Calculated properties

HSE06 gives Ir4Ru5Nb3 [Pmmm] an electronic density of states near the Fermi level (within about 0.4 eV) of 0.657 states/eV per atom.

LDA predicts that CrZrP [Pnma] has an electronic density of states near the Fermi level (within about 0.4 eV) of 0.869 states/eV per atom and a highest spin magnetic moment among all atomic sites of 1.419 μ_B.

HSE06 gives Zn4IrCr [C2/m] (remark: not the ground state) an electronic density of states near the Fermi level (within about 0.4 eV) of 0.290 states/eV per atom and a highest spin magnetic moment among all atomic sites of 3.880 μ_B.

PBEsol gives CrMo2W2N5 [P3m1] (at p = 5 GPa) an electronic density of states near the Fermi level (within about 0.4 eV) of 0.614 states/eV per atom.

HSE06 predicts that Al12Cr [Im-3] has an electronic density of states near the Fermi level (within about 0.4 eV) of 0.301 states/eV per atom.

AM05 gives HfZrMo6N8 [Fmmm] an electronic density of states near the Fermi level (within about 0.4 eV) of 0.561 states/eV per atom.

PBEsol gives W5S6 [P-31c] an electronic density of states near the Fermi level (within about 0.4 eV) of 0.548 states/eV per atom.

PBEsol gives In4Sn4Bi3Sb [P-43m] (remark: doubtful) an electronic density of states near the Fermi level (within about 0.4 eV) of 0.313 states/eV per atom.

r2SCAN gives Al8Ru5CoPt2 [I4/mmm] (biaxially strained by +2% in the (100) plane) an electronic density of states near the Fermi level (within about 0.4 eV) of 0.459 states/eV per atom, an energy relative to the unstrained structure of 13.32 meV atom⁻¹ and an average in-plane stress (σxx + σyy)/2 (tensile > 0) of 7.732 GPa.

r2SCAN predicts that Sn4Ti6Zr [R-3m] (biaxially strained by +1% in the (0001) plane) has an electronic density of states near the Fermi level (within about 0.4 eV) of 1.002 states/eV per atom, an energy relative to the unstrained structure of 2.658 meV atom⁻¹ and an average in-plane stress (σxx + σyy)/2 (tensile > 0) of 2.289 GPa.

WC gives B6P3BiSb2 [P3m1] an electronic density of states near the Fermi level (within about 0.4 eV) of 0.061 states/eV per atom.

r2SCAN gives TiVWCo9 [R3m] (-1.2% biaxial strain in the (11-20) plane) an electronic density of states near the Fermi level (within about 0.4 eV) of 0.882 states/eV per atom and an average in-plane stress (σxx + σyy)/2 (tensile > 0) of -6.660 GPa.